1. lutetium nickel phosphide LuNi<sub>4</sub>P<sub>2</sub> (P4<sub>2</sub>/mnm), (201) surface plane, without spin polarization: r2SCAN surface energy 1.82 J/m2